First-principles data

DD-PBE0 on HSE06 geometries gives antisite N on the Ga sublattice in wurtzite GaN (charge -2, spin 1, about C1 symmetry, nucleus: Ga with 4 N at 1.84 to 2.01 Å, 2.79 Å from the atom with the most spin) (remark: the state is in doubt; the ground state is unsure; the isotropic part lacks core polarization) an isotropic hyperfine parameter a(⁶⁹Ga) of -10.7 MHz and a ⁶⁹Ga anisotropic hyperfine parameter b (A∥ = a + 2b) of 0.69 MHz.